According to LDA, rhombohedral Mo3Zr2N5 (molybdenum zirconium nitride) (space group R-3m, #166) has a density of 8.600 g/cm³, a mean distance to the nearest neighbour of 2.164 Å, a lattice constant a of 3.112 Å, a lattice constant c of 37.33 Å and a mean distance from the Mo site to its 6 nearest neighbours of 2.169 Å. According to LDA, cubic perovskite LaAlO3 (+1.6% biaxial strain in the (001) plane) has a density of 6.627 g/cm³, a mean distance to the nearest neighbour of 2.032 Å, a shortest distance from La to its first shell of neighbours of 2.655 Å, a longest distance from La to its first shell of neighbours of 2.690 Å and a strain normal to the (001) plane of -1.105 %. Measurements on unstrained LaAlO3 (perovskite, R-3c) find a density of 6.532 g/cm³ (from unit-cell volume). At the rVV10 level, hexagonal NbWTe4 (niobium tungsten telluride) (space group P-6m2, #187) shows a density of 7.966 g/cm³, a mean distance to the nearest neighbour of 2.804 Å, a lattice constant a of 3.664 Å, a lattice constant c of 14.11 Å and a mean distance from the Te site to its 3 nearest neighbours of 2.804 Å. According to PBE, rhombohedral Pb2HfTiO6 (lead hafnium titanium oxide) (space group R3m, #160) has a density of 8.974 g/cm³, a mean distance to the nearest neighbour of 2.073 Å, a lattice constant a of 5.750 Å, a lattice constant c of 14.28 Å and a mean distance from the Hf site to its 6 nearest neighbours of 2.101 Å. According to PBE, tetragonal LuBiAl2O6 (lutetium bismuth aluminum oxide) (space group P4/mmm, #123) has a density of 8.530 g/cm³, a mean distance to the nearest neighbour of 2.016 Å, a lattice constant a of 5.283 Å, a lattice constant c of 3.724 Å and a mean distance from the Bi site to its 12 nearest neighbours of 2.664 Å. According to r2SCAN, TiO2 (space group P6422) has a density of 2.245 g/cm³, a mean distance to the nearest neighbour of 1.808 Å, a lattice constant a of 5.710 Å, a lattice constant c of 6.274 Å and a mean distance from the Ti site to its 4 nearest neighbours of 1.808 Å. As measured, TiO2 (rutile, P42/mnm) has a density of 4.25 g/cm³. At the PBEsol level, hexagonal close-packed Zn shows a density of 7.684 g/cm³, a mean distance to the nearest neighbour of 2.619 Å, a lattice constant a of 2.619 Å, a lattice constant c of 4.757 Å and a mean distance from the Zn site to its 12 nearest neighbours of 2.719 Å. In the lab, it shows a density of 7.13 g/cm³ (at STP) and a = 2.665, c = 4.947 Å (293 K). At the r²SCAN+rVV10 level, TiSn2S3Se3 (space group Cm) shows a density of 4.811 g/cm³, a mean distance to the nearest neighbour of 2.553 Å, a lattice constant a of 19.27 Å, a lattice constant b of 3.666 Å, a lattice constant c of 6.045 Å and a β of the conventional cell of 90.82 °. According to PBE, rock-salt CsBr (-1.5% biaxial strain in the (001) plane) has a density of 3.596 g/cm³, a mean distance to the nearest neighbour of 3.638 Å, a shortest distance from Cs to its first shell of neighbours of 3.638 Å, a longest distance from Cs to its first shell of neighbours of 3.712 Å and a strain normal to the (001) plane of 0.511 %. In experiments on unstrained CsBr (CsCl structure, Pm-3m), the density is 4.45 g/cm³ (293 K, X-ray). At the r2SCAN level, Ag2ZnGeS4 (space group I-42m) shows a density of 4.672 g/cm³, a mean distance to the nearest neighbour of 2.330 Å, a lattice constant a of 5.322 Å, a lattice constant c of 12.10 Å and a mean distance from the Ge site to its 4 nearest neighbours of 2.240 Å. Experimentally, it has a = 5.75, c = 10.343 Å (tetragonal). Experimentally, Ag2ZnGeS4 (tetragonal) has a density of 4.6799 g/cm³ (calculated from X-ray lattice parameters). At the PBEsol level, ZrCoBi (space group F-43m) (-1.5% uniaxial strain along [001]) shows a density of 10.39 g/cm³, a mean distance to the nearest neighbour of 2.651 Å, a shortest distance from Co to its first shell of neighbours of 2.651 Å, a longest distance from Co to its first shell of neighbours of 2.651 Å and a mean transverse strain of 0.325 %. At the PBEsol level, V3Co3SnGeSi2 (space group Pm) shows a density of 6.929 g/cm³, a mean distance to the nearest neighbour of 2.326 Å, a lattice constant a of 5.396 Å, a lattice constant b of 3.823 Å, a lattice constant c of 6.723 Å and a β of the conventional cell of 94.23 °. According to PBEsol, tetragonal TlAsGe2N4 (space group I-4, #82) has a density of 7.238 g/cm³, a mean distance to the nearest neighbour of 1.998 Å, a lattice constant a of 5.154 Å, a lattice constant c of 8.302 Å and a mean distance from the As site to its 4 nearest neighbours of 2.293 Å. At the PBEsol level, Ru (space group Fm-3m) shows a density of 12.54 g/cm³, a mean distance to the nearest neighbour of 2.665 Å, a lattice constant a of 3.769 Å and a mean distance from the Ru site to its 12 nearest neighbours of 2.665 Å. Experiment gives Ru (P63/mmc) a density of 12370 kg/m³ (293 K). According to rev-vdW-DF2, SiC (space group P63/mmc) has a density of 2.291 g/cm³, a mean distance to the nearest neighbour of 1.788 Å, a lattice constant a of 3.097 Å, a lattice constant c of 7.000 Å and a mean distance from the Si site to its 3 nearest neighbours of 1.788 Å. Measurements on SiC (hexagonal, P63mc) find a density of 3.2 g/cm³ (300 K). At the PBE level, orthorhombic Au-Pt-Cd-Pb compound AuPtCd2Pb2 (space group F222, #22) shows a density of 12.19 g/cm³, a mean distance to the nearest neighbour of 2.930 Å, a lattice constant a of 5.609 Å, a lattice constant b of 9.894 Å, a lattice constant c of 10.12 Å and a mean distance from the Pt site to its 10 nearest neighbours of 2.955 Å.